Within HSE, Ca2Zr3O8 (C2/m) is found to have a Debye temperature Θ_D from the average sound velocity of 479.1 K.